NpIn2Br6 (P21/c, monoclinic) by r2SCAN+rVV10 shifted to the HSE06 gap → refractive index at long wavelengths 2.14, electronic permittivity 4.60, refractive index at 589 nm 2.39, birefringence at long wavelengths 0.008, birefringence at 589 nm 0.062, onset of direct absorption at 1 per μm 2.08 eV
Cu2O5As (Pc, monoclinic) by r2SCAN shifted to the HSE06 gap → refractive index at long wavelengths 2.86, electronic permittivity 8.19, refractive index at 589 nm 2.82, birefringence at long wavelengths 0.476, birefringence at 589 nm 0.744, onset of direct absorption at 1 per μm 1.36 eV
(UO2)2(C2O4)(OH)2·2H2O (P-1, triclinic) by r2SCAN+rVV10 shifted to the HSE06 gap → refractive index at long wavelengths 1.73, electronic permittivity 3.00, refractive index at 589 nm 1.76, birefringence at long wavelengths 0.159, birefringence at 589 nm 0.159, Abbe number 36
BiAlPd2Zr2 (I-42d, tetragonal) by r2SCAN shifted to the HSE06 gap + SOC → refractive index at long wavelengths 4.49, electronic permittivity 20.1, refractive index at 589 nm 5.25, birefringence at long wavelengths 0.033, birefringence at 589 nm 0.331, onset of direct absorption at 1 per μm 0.92 eV
h-lutetium manganite (P63cm, hexagonal) by r2SCAN+U shifted to the HSE06 gap → refractive index at long wavelengths 2.11, electronic permittivity 4.46, refractive index at 589 nm 2.21, birefringence at long wavelengths 0.122, birefringence at 589 nm 0.101, onset of direct absorption at 1 per μm 2.66 eV
TaCrBa2S6 (Fm-3m, cubic) by r2SCAN shifted to the HSE06 gap → refractive index at long wavelengths 3.22, electronic permittivity 10.3, refractive index at 589 nm 4.05, onset of direct absorption at 1 per μm 1.67 eV, calculated onset above band gap 0.41 eV, onset of direct absorption at 10 per μm 1.85 eV
AlGaCoS4 (P4122, tetragonal) by r2SCAN shifted to the HSE06 gap → refractive index at long wavelengths 2.59, electronic permittivity 6.72, refractive index at 589 nm 2.85, birefringence at long wavelengths 0.062, birefringence at 589 nm 0.202, onset of direct absorption at 1 per μm 2.28 eV
Ti2ON2 (P1, triclinic) by r2SCAN shifted to the HSE06 gap → refractive index at long wavelengths 2.99, electronic permittivity 8.93, refractive index at 589 nm 3.30, birefringence at long wavelengths 0.046, birefringence at 589 nm 0.078, onset of direct absorption at 1 per μm 2.51 eV
C3H9Cl2CuNO2 (P21/c, monoclinic) by r2SCAN+rVV10 shifted to the HSE06 gap → refractive index at long wavelengths 1.64, electronic permittivity 2.68, refractive index at 589 nm 1.66, birefringence at long wavelengths 0.125, birefringence at 589 nm 0.139, Abbe number 37
BiCsGeO4 (P21/m, monoclinic) by r2SCAN shifted to the HSE06 gap + SOC → refractive index at long wavelengths 1.85, electronic permittivity 3.43, refractive index at 589 nm 1.90, birefringence at long wavelengths 0.063, birefringence at 589 nm 0.075, Abbe number 25
PuScNa2O6 (R-3, rhombohedral) by r2SCAN shifted to the HSE06 gap → refractive index at long wavelengths 2.22, electronic permittivity 4.92, refractive index at 589 nm 2.37, birefringence at long wavelengths 0.000, birefringence at 589 nm 0.003, Abbe number 9.1
Zn3Ga2Se6O18 (P21/c, monoclinic) by r2SCAN shifted to the HSE06 gap → refractive index at long wavelengths 1.87, electronic permittivity 3.49, refractive index at 589 nm 1.90, birefringence at long wavelengths 0.084, birefringence at 589 nm 0.091, Abbe number 38